Simulation summary

clean TiN(100) surface, reaction [C6H6N]* + RuCp2 → C5H5* + [C6H6N]Ru(C5H5) (RuCp2 = bis(cyclopentadienyl)ruthenium) at a full inhibitor layer of aniline (bound by aniline → C6H6N* + ½ H2; 4.5 per nm²), 1.78 nm² cell
functional: rev-vdW-DF2//r²SCAN+rVV10
remark: not checked against measurements; from a constrained structure, not a true saddle; its electronic state is in doubt
activation energy from the adsorbed state: 5.11 eV

alpha-quartz SiO2 in P3221, Fe on Si's site, net spin 3 μB at charge +1 and 4 μB at charge 0
functional: DFT-r2SCAN
remark: this method missed its lab check
transition level ε(+1/0) measured from the VBM: 0.38 eV
transition level ε(+1/0) measured down from the CBM: 6.23 eV

atomic Cl adsorbed on amorphous Al2O3 with 7.2 F per nm², coverage 0.90 per nm²
functional: r²SCAN+rVV10
remark: not checked against measurements; one small patch, and a learned potential made the glass; the surface is metastable, as it has a lower form; a bond of the surface opens
binding energy to the surface (negative if bound): -0.92 eV
adsorption energy relative to ½ Cl2: 0.39 eV

4H-SiC(0001) with 1 ML of OH (one atop each surface Si), reaction OH* + BuSH → SBu* + H2O (BuSH = butanethiol), 0.98 nm² cell
functional: r²SCAN+rVV10
remark: this method missed its lab check on barriers; a higher saddle may lie on the way; on the hexagonally stacked one of this polytype's two terraces
activation energy from the adsorbed state: 3.19 eV
transition-state energy relative to the separated reactants: 2.66 eV

a free-standing (-111) film of 5 cation layers cut from monoclinic (P21/c) Hf0.5Zr0.5O2, Hf and Zr in alternate planes, with 3 HCl taken up on each face per 44 Å² cell
functional: r²SCAN+rVV10
remark: not checked against measurements; sensitive to the arrangement of H; the k-mesh can miss a band edge
electron affinity from the bulk CBM, averaged over both surfaces: 4.47 eV

amorphous In-Ga-Zn oxide (In:Ga:Zn = 3:1:1), Ga atom (bonded to 4 O at 1.80 to 1.94 Å), defect-free, quenched sample 2
functional: DFT-r2SCAN
remark: such values missed their lab check; a learned potential made the glass
⁷¹Ga quadrupolar coupling constant C_Q: 24.6 MHz
EFG tensor asymmetry: 0.30

reaction of [Co(NH3)(H2O)5]²⁺ with NH3 in water to give [Co(NH3)2(H2O)4]²⁺ and H2O
functional: ωB97M-V/SMD//B3LYP-D4 with no outer waters
remark: this method missed its lab check; the method's mean absolute error on like measurements is 8.1 log units
common logarithm of the equilibrium binding constant at 25 °C: 3.8
ΔrG⦵(25 °C): -22.0 kJ/mol

In-Ga-Zn oxide (amorphous, 10:1:1 metal atomic ratio), O atom (bonded to 4 In; 3.45 Å from the defect) at interstitial H (charge -1; as H on metal; nearest metals In at 1.9 Å, In at 2.2 Å, In at 2.5 Å, In at 3.4 Å and In at 3.6 Å)
functional: LAK on r²SCAN geometries
remark: such values missed their lab check; a learned potential made the glass; usually not the lowest form at this charge; includes a lasting rearrangement of the glass
C_Q(¹⁷O): 1.01 MHz